First-principles data

r²SCAN+rVV10//rev-vdW-DF2 predicts that *AlH2I → *AlHI + *H on NiAl(100) (Al-terminated) (remark: this method puts whole depositions too far uphill) has a reaction energy E_rxn, non-interacting separate adsorbates of -0.05 eV. RPBE//r²SCAN+rVV10 predicts that the reaction GaCl3(g) → GaCl2* + Cl* (dissociative adsorption; GaCl2 goes to the P atom and Cl to the In atom) at two top atoms that face each other across a trough (bare In and bare P) on clean InP(110) (1.47 nm² cell) (remark: not checked against measurements) has a binding energy before reaction (negative if bound) of -1.28 eV and a product energy referenced to the separated reactants, at the energetically preferred site found of 0.16 eV. HSE06 on r²SCAN geometries predicts that O_P-doped InAlP2 (P-4m2) at 6.25% site fraction, 1.4×10²¹ O/cm³ (ordered alloy, periodic array of neutral dopants, at the undoped r2SCAN lattice, no spin-orbit coupling) (remark: not checked against measurements) has a calculated center of gravity of the minority-spin in-gap impurity band relative to the valence-band maximum of 1.57 eV, a calculated onset of the impurity band in the gap (minority spin, VBM set to zero) of 1.12 eV, a calculated height of the minority-spin in-gap dopant band top above the VB edge of 1.64 eV, an occupancy of the minority-spin in-gap impurity band of 0.0 %, a proportion of the impurity-induced minority-spin gap states residing on oxygen of 10 % and a contribution from the neighbours of O to the impurity band in the band gap (minority spin) of 45 %. rev-vdW-DF2//r²SCAN+rVV10 gives the reaction O(surface) + H2S(g) → S(surface) + H2O(g) on initially bare tetragonal SrTiO3(001), SrO-ended, after replacing 2.5 O per nm² by S (1.21 nm² cell) (remark: not checked against measurements) a ΔE_r averaged over coverage from 0 to this value of -1.00 eV and a mean energy of reaction for raising the coverage from 0.8 per nm² to this value of -0.89 eV. harmonic transition-state theory on r²SCAN+rVV10//rev-vdW-DF2 gives dissociation of Al(acac)(CH3)2* into Al(CH3)2* and acac* (acac = acetylacetonate) at Pt(111) (acac: acetylacetonate) (remark: the same calculation in rev-vdW-DF2 missed its lab check on barriers; a bond is so stretched that an adsorbate may be little more than its pieces; a reactant or product has no intact minimum; further bonds break past the saddle) a base-10 logarithm of the forward reaction rate constant in s⁻¹ at 200 °C of 6.3, a base-10 logarithm of the forward reaction rate constant in s⁻¹ at 300 °C of 7.8 and a base-10 logarithm of the forward reaction rate constant in s⁻¹ at 400 °C of 8.8. TASK gives an O vacancy with added N near the interface of amorphous Al2O3 on bixbyite In2O3(001) (5.2 Å into the amorphous Al2O3 from interface 1) (remark: one site in one model; the passivant doesn't stay bonded at the defect; includes a wider rearrangement of the stack; its depth differs with its charge; the same calculation in HSE06 missed its lab check) a +5/+4 transition level above the VBM of bixbyite In2O3 of 0.45 eV. r²SCAN gives a freestanding [001]-oriented nanowire, 0.48 nm in diameter, of NW2 (I41/amd, no. 141) (12 atoms per repeat, as W8N4) a broken-bond fraction of the ideal bulk-truncated structure (bulk bonds ≤ 2.53 Å) of 33 % and a fraction of atoms with CN < CN_bulk in the ideal bulk-truncated structure of 100 %. HSE06 on r²SCAN geometries gives an O atom (bonded to 1 In and 2 Ga at 1.81 to 2.22 Å) in non-crystalline In-Ga oxide of metal composition In:Ga = 1:5 (defect-free, quenched sample 3) (remark: such values missed their lab check; a learned potential made the glass) a ¹⁷O C_Q of -1.63 MHz.